Simulation summary

CaPt2AlSi (P4/nmm), (100) surface, 4.1 Å film
functional: r2SCAN+SOC
remark: doubtful
work function: 3.42 eV

hexagonal Al3AgTa2(10-10) surface (P63/mmc, No. 194), 9.0 Å film
functional: SOGGA
work function: 4.29 eV

monoclinic Cu2AuPd2(001) surface (C2/m, No. 12), 8.6 Å film
functional: DFT (r2SCAN)
work function: 4.61 eV

tetragonal Ga4CuRh3(100) surface (I4/mmm, No. 139), 4.0 Å film
functional: DFT (PBEsol)
work function: 4.71 eV

Co4Fe3, film, in (001) orientation,, about 10 Å thick ({100} on the underlying cubic axes), with Ni for the outermost Co
functional: DFT (LDA)
work function: 5.02 eV

tetragonal BiY4Te3(100) surface (I4/mmm, No. 139), 12.2 Å film
functional: hybrid DFT (HSE06)
work function: 3.16 eV

orthorhombic Ir5Ta(010) surface (Cmmm, No. 65), 11.6 Å film
functional: DFT (r2SCAN)
work function: 5.00 eV

trigonal In3PSb2(11-20) surface (P-3m1, No. 164), 6.0 Å film
functional: DFT (r2SCAN)
work function: 4.24 eV

tetragonal Cr5W4(100) surface (I4/mmm, No. 139), 8.9 Å film
functional: hybrid DFT (HSE06)
work function: 3.81 eV

tetragonal Cu2AgMg(100) surface (I-4m2, No. 119), 9.6 Å film
functional: DFT (PBEsol)
work function: 4.05 eV

V2FePt6 (P-62m), (10-10) surface, 6.4 Å film
functional: HSE12s
remark: not the ground state
work function: 4.91 eV

MnFe2CoNi2 (P4/mmm), (110) surface, 6.9 Å film
functional: DFT (r2SCAN)
work function: 4.50 eV

Ca4Sb2N (I4/mmm), (100) surface, 7.1 Å film
functional: DFT (LDA)
work function: 3.62 eV

Sc3NiCu2 (Cmmm), (010) surface, 20.2 Å film
functional: DFT (LDA)
work function: 3.69 eV

CoPtCu (I4mm), (100) surface, 5.3 Å film
functional: DFT (LDA)
work function: 5.28 eV

Sc5GeTe4 (I4/m), (110) surface, 12.9 Å film
functional: HSE12s+SOC
work function: 3.12 eV

monoclinic AlCuCo(100) surface (P21/m, No. 11), 15.4 Å film
functional: DFT (LDA)
work function: 4.38 eV

rhombohedral Pd3Rh2(0001) surface (R-3m, No. 166), 11.1 Å film
functional: optB88-vdW
work function: 5.61 eV

Mg3PdAl3Ge2 (P-62m), (10-10) surface, 11.7 Å film
functional: DFT (PBEsol)
work function: 3.89 eV

orthorhombic Ni2SrSi(100) surface (Pmmn, No. 59), 6.0 Å film
functional: SG4
work function: 3.23 eV

Nb2MnSi2 (P4/mbm), (100) surface, 6.3 Å film
functional: hybrid DFT (HSE06)
remark: not the ground state; doubtful
work function: 3.82 eV

MnFe2Co3 (P4/mmm), (101) surface, 10.7 Å film
functional: DFT (r2SCAN)
work function: 3.98 eV

Zr2O, film, in (010) orientation,, about 8 Å thick, with Ti for the outermost Zr
functional: PBEsol+U
work function: 3.47 eV

tetragonal PtW4Ta5(101) surface (P4/mmm, No. 123), 12.7 Å film
functional: DFT (PBEsol)
work function: 4.06 eV